Calculated properties

PBEsol run on tetragonal W5NbTa2 in P-4m2, Sc substituting for Nb (ScNb), 1 out of 4 finished: ΔE_sub = 1.10 eV
r²SCAN run on tetragonal Mo2TaTi in P4/mmm, Zr substituting for Ta (ZrTa), 1 out of 8 finished: ΔE_sub = 0.75 eV
r²SCAN run on B2 AlIr, Pd substituting for Al (PdAl), 1 out of 16 finished: ΔE_sub = 2.46 eV
PBEsol run on monoclinic Hg5Cd3Se8 in Pm, Zn substituting for Cd (ZnCd) (site 1 of 3), 1 out of 6 finished: ΔE_sub = -0.09 eV